{"compound": "rutile GeO2", "space_group": "P4_2/mnm", "system": "complex of Ga substituting for Ge and Ga substituting for Ge, charge 0, spin 1, about Cs symmetry, nucleus: Ge with 6 O at 1.82 to 1.93 Å, 1.93 Å from the atom with the most spin", "method": "r2SCAN on HSE06 geometries", "remark": "the isotropic part lacks core polarization", "isotropic component of the germanium-73 hyperfine tensor [MHz]": 5.02, "⁷³Ge anisotropic hf coupling A_aniso (A∥ = A_iso + 2A_aniso) [MHz]": 0.15}
{"compound": "diamond-cubic Ge", "space_group": "Fd-3m", "system": "complex of interstitial O and substitutional N, at the measured lattice, charge 0, spin 1/2, about C1 symmetry, nucleus: Ge with 4 Ge at 2.45 Å, 4.03 Å from the atom with the most spin, the lower in isotropic coupling's size of 2 such", "method": "DFT-HSE06", "remark": "rough, as it's sensitive to the k-mesh; the isotropic part lacks core polarization", "isotropic component of the germanium-73 hyperfine tensor [MHz]": -12.2, "⁷³Ge anisotropic hf coupling A_aniso (A∥ = A_iso + 2A_aniso) [MHz]": -2.10}